DFT results

| Compound | Symmetry | Functional | Lightness in the CIE L*a*b* color space | Color coordinate a* | CIELAB b* | CIE 1976 a,b chroma |
|---|---|---|---|---|---|---|
| In3AgTi4 | I4/mmm, No. 139 | DFT (r2SCAN) | 76 | 1 | 2 | 2 |
| Ca8Cu2Al | C2/m | DFT (r2SCAN) | 85 | -3 | 6 | 7 |
| Nb5Zr | Cmmm, No. 65 | DFT (r2SCAN) | 78 | 4 | 0.00 | 4 |
| AgPt4Ca2Sb3 | P-4m2, No. 115 | DFT (r2SCAN) | 73 | 0.00 | 3 | 3 |
| Ag5Sb | Amm2, No. 38 | DFT (r2SCAN) | 88 | 0.00 | 5 | 5 |
| MgTm2Ge2 | P4/mbm, No. 127 | DFT (r2SCAN) | 75 | -2 | 1 | 2 |
| AlZnScLa | F-43m, No. 216 | DFT (r2SCAN) | 79 | 4 | -2 | 5 |
| RuZr2Y | Immm, No. 71 | DFT (r2SCAN) | 79 | -1 | 2 | 2 |
| AuAgBa4O | Cmcm, No. 63 | DFT (r2SCAN) | 70 | 9 | 23 | 24 |
| Y3PtAl5 | P-62m | DFT (r2SCAN) | 79 | -2 | 4 | 4 |
| ordered Hf0.5Ti0.5In | P4/mmm, No. 123 | DFT (r2SCAN) | 75 | 2 | 3 | 4 |
| Al3Ag2 | R-3m, No. 166 | DFT (r2SCAN) | 90 | 2 | 3 | 4 |
| GaAuSb | P-1, No. 2 | DFT (r2SCAN) | 88 | 0.00 | 1 | 1 |
| PdNiAs | Pnma, No. 62 | DFT (r2SCAN) | 82 | -1 | 6 | 6 |
| Cu2AsSe4 | P-42m | DFT (r2SCAN) | 56 | 8 | -4 | 9 |
| CuPtPdTa | I-4m2, No. 119 | DFT (r2SCAN) | 77 | -2 | -1 | 3 |